Task: estimate the r2SCAN result for the L12 Al3Sc(111) / 3.5 Cl atoms per nm² / L12 Al3Sc(111) junction (listed from the bottom up, close-packed rows parallel, the two leads aligned) (remark: this method missed its lab check; an idealized interface).
Answer: work of separation for the easiest cleavage plane 1.20 J/m^2